Calculated properties

r²SCAN run on HT-TiPtGe finished: shear modulus = 80 GPa, elastic modulus (E) = 210 GPa
r²SCAN run on Ca2Ti3O8 (C2/m) finished: shear modulus = 58 GPa, elastic modulus (E) = 153 GPa
HSE06+D3 run on Sm2S3 (Pnma) finished: ρ = 6.06 g/cc, signed distance to the hull of all other phases (positive above) = -80 meV atom⁻¹ [experiment: density = 5.8 g/cm³ (α, x-ray)]
HSE run on ordered Mg0.125Zn0.875InPS (P1) finished: V/N = 23.3 Å³ per atom
r²SCAN run on Zr15IrO32 (P1) finished: ρ = 6.09 g/cc, signed distance to the hull of all other phases (positive above) = 37 meV atom⁻¹, cohesive energy Ec = 7.35 eV/atom
r²SCAN run on Pd5Au2Sb (I4/mmm) finished: net magnetization = 0.00 Bohr magnetons per atom
r²SCAN run on RbBiGeS4 (P21/c) finished: ρ = 4.16 g/cc, signed distance to the hull of all other phases (positive above) = -15 meV atom⁻¹, cohesive energy Ec = 3.42 eV/atom [experiment: RbBiGeS4 (monoclinic): density = 4.287 g/cm³ (153 K, X-ray diffraction)]
r²SCAN run on ZrNb5C6 (C2/m), cobalt interstitial defect finished: net cell magnetic moment change ΔM for one added Co atom = 0.00 μB
r2SCAN+D4 run on Ge2S (Cmcm) finished: V/N = 23.1 Å³ per atom
r²SCAN run on Ta2Ni7 (C2/m) finished: calculated band gap = 0.00 eV
r2SCAN+rVV10 run on BaTi5O11 (P21/c) finished: shear modulus = 74 GPa, elastic modulus (E) = 190 GPa
r²SCAN run on W15IrB16 (C2), (331) surface finished: surface formation energy = 2.42 J/m2
r2SCAN, against HSE06's band edges run on rock-salt ZnO (Fm-3m), chlorine interstitial defect finished: EC − ED = 0.78 eV, acceptor transition level relative to the valence band maximum = 1.95 eV, trap depth of the deepest defect level, relative to the nearest band edge = 0.78 eV
r²SCAN run on SrMg5Ge2 (Immm), nitrogen interstitial defect finished: Eb of one added N atom = 1.60 eV, lattice volume expansion due to a single nitrogen interstitial = -1.7 Å3, net cell magnetic moment change ΔM for one added N atom = 0.00 μB
revTPSS run on Sc4CN (C2/m) finished: V/N = 16.6 Å³ per atom
r2SCAN+rVV10 run on BaIn4 (I4/mmm) finished: V/N = 29.7 Å³ per atom